Simulation summary

formula; system; functional; remark; kr,H/kr,D at 125 °C; kr,H/kr,D at 400 °C
regular O site near the interface between amorphous InGaZnO₄ and amorphous Al₂O₃ on top of it; 6.6 Å into the amorphous InGaZnO4 from interface 2, total charge +1, reaction: O-H → H on another O, sought towards the channel's middle; r2SCAN + harmonic transition-state theory; "one path at one site in one model; may include a change elsewhere in the stack; the products have a lower arrangement; only H's modes are counted; no tunnelling; not checked against measurements"; 2.9; 2.0
SiO2 on Si(001); Si dangling bond (backed by three Si, a model of the Pb1 centre) near the interface, 0.6 Å into the Si from interface 2, total charge 0, reaction: Si-H + HF → Si-F + H2; r2SCAN + harmonic transition-state theory; "one path at one site in one model; the products have a lower arrangement; only H's modes are counted; no tunnelling; not checked against measurements"; 2.0; 2.0
regular germanium-germanium bond near the interface of GeO₂ on Ge(001); 1.1 Å into the Ge from interface 1, total charge 0, reaction: Ge-Ge + H2 → Ge-H + H-Ge; r2SCAN + harmonic transition-state theory; "one path at one site in one model; only H's modes are counted; no tunnelling; not checked against measurements"; 3.0; 2.0
near-interface Si dangling bond with two Si and one Ge back-bonds in the HfO₂/SiO₂/Si-strained Si₀.₇₅Ge₀.₂₅(001) stack; 0.4 Å into the Si0.75Ge0.25 from interface 1, the upper (001) face of Si0.75Ge0.25 against SiO2, total charge +1, reaction: Si-H + H in a bond of the channel → bare Si + H2; r2SCAN + harmonic transition-state theory; "one path at one site in one model; only H's modes are counted; no tunnelling; the same calculation in HSE06 missed its lab check"; 2.5; 2.2
near-interface Si dangling bond (back bonds: 2 N, 1 O) in Si₄O₅N₂ on Si(001); 1.9 Å into the amorphous Si4O5N2 from interface 1, total charge 0, reaction: Si• + H2O → Si-OH + H; r2SCAN + harmonic transition-state theory; "one path at one site in one model; an end point may not be fully relaxed; more than one step, with one saddle converged; only H's modes are counted; no tunnelling; not checked against measurements"; 1.2; 1.3
a regular O atom near the interface of amorphous SiO2 on amorphous InGaZnO4; 3.3 Å into the amorphous InGaZnO4 from interface 1, total charge +1, reaction: O-H → H on another O, sought towards the channel's middle; r2SCAN + harmonic transition-state theory; "one path at one site in one model; the products have a lower arrangement; only H's modes are counted; no tunnelling; not checked against measurements"; 3.8; 2.4
oxygen vacancy near the a-Al₂O₃/a-InGa₃Zn₂O₈ interface; 1.1 Å into the amorphous InGa3Zn2O8 from interface 1, total charge +2, reaction: H in the O vacancy + H on a nearby anion → the vacancy + H2; r2SCAN + harmonic transition-state theory; "one path at one site in one model; only H's modes are counted; no tunnelling; not checked against measurements"; 1.5; 1.6
near-interface Ga dangling bond backed by three N, SiO₂ on the polar faces of GaN; 0.7 Å into the GaN from interface 1, the Ga face, (0001), of GaN against SiO2, total charge 0, reaction: among the atoms of Ga• + HF, a step that breaks Ga-O, Ga-F, Ga-O and O-H and forms Ga-F and H-H; r2SCAN + harmonic transition-state theory; "one path at one site in one model; a more direct path may be much lower; may include a change elsewhere in the stack; more than one step, with one saddle converged; only H's modes are counted; no tunnelling; not checked against measurements"; 4.3; 2.6
a regular Hf-O bond near the interface of amorphous HfO2 on amorphous InGa3Zn2O8; 3.0 Å into the amorphous HfO2 from interface 1, total charge 0, reaction: Hf-O + H2 → Hf-H + H-O; r2SCAN + harmonic transition-state theory; "one path at one site in one model; the products have a lower arrangement; only H's modes are counted; no tunnelling; not checked against measurements"; 3.5; 2.3
non-defect Si-O bond near the interface of a-SiO₂ covered by a-ZrO₂; 1.4 Å into the amorphous SiO2 from interface 1, total charge 0, reaction: Si-O + H2 → Si-H + H-O; r2SCAN + harmonic transition-state theory; "one path at one site in one model; the products have a lower arrangement; only H's modes are counted; no tunnelling; not checked against measurements"; 3.3; 2.1
oxygen vacancy near the a-La₂O₃/a-SiO₂ interface; 1.8 Å into the amorphous La2O3 from interface 1, total charge 0, reaction: the O vacancy + H2 → 2 H on its cations; r2SCAN + harmonic transition-state theory; "one path at one site in one model; the products have a lower arrangement; a lower spin state wasn't relaxed; only H's modes are counted, with one too many at the saddle; no tunnelling; not checked against measurements"; 0.3; 0.5
a Ga dangling bond (backed by two As and one O) near the interface of Al2O3 on cation-terminated In0.5Ga0.5As(001); 0.5 Å into the In0.5Ga0.5As from interface 2, the lower cation-terminated (001) face of In0.5Ga0.5As against Al2O3, total charge 0, reaction: among the atoms of Ga• + HF, a step that breaks In-As, In-F, Al-O and O-H and forms Ga-F, In-H and Al-F; r2SCAN + harmonic transition-state theory; "one path at one site in one model; a more direct path may be much lower; the products have a lower arrangement; only H's modes are counted, with one too many at the saddle; no tunnelling; not checked against measurements"; 1.4; 1.2
near-interface Ga dangling bond backed by three N, Al₂O₃ on Al₀.₂₅Ga₀.₇₅N(0001); 0.9 Å into the Al0.25Ga0.75N from interface 1, the Ga face, (0001), of Al0.25Ga0.75N against Al2O3, total charge 0, reaction: Ga• + HCl → Ga-Cl + H; r2SCAN + harmonic transition-state theory; "one path at one site in one model; the released atom ends up bonded, not free; only H's modes are counted; no tunnelling; not checked against measurements"; 0.7; 1.0
Si_2O≡Si dangling bond near the interface in Si(001)/SiO₂/HfO₂; 0.6 Å into the Si from interface 1, the upper (001) face of Si against SiO2, total charge 0, reaction: Si-H + HCl → Si-Cl + H2; r2SCAN + harmonic transition-state theory; "one path at one site in one model; the products have a lower arrangement; only H's modes are counted, with one too many at the saddle; no tunnelling; not checked against measurements"; 0.9; 1.1
near-interface V_O, SiO₂ on Si-strained Si₀.₇₅Ge₀.₂₅(001); 0.9 Å into the Si0.75Ge0.25 from interface 1, total charge 0, reaction: Si-Si + HF → Si-F + H-Si; r2SCAN + harmonic transition-state theory; "one path at one site in one model; only H's modes are counted, with one too many at the saddle; no tunnelling; not checked against measurements"; 1.0; 1.0
oxygen vacancy near the a-HfO₂/a-In₂O₃ interface; 0.6 Å into the amorphous In2O3 from interface 1, total charge +2, reaction: H in the O vacancy + H on a nearby anion → the vacancy + H2; r2SCAN + harmonic transition-state theory; "one path at one site in one model; only H's modes are counted; no tunnelling; not checked against measurements"; 2.0; 1.9